With DFT (PBEsol), we obtain for Zn5S2Te3 in R3m (-0.75% uniaxial strain along [1-100]) an average lateral strain of 0.214 %.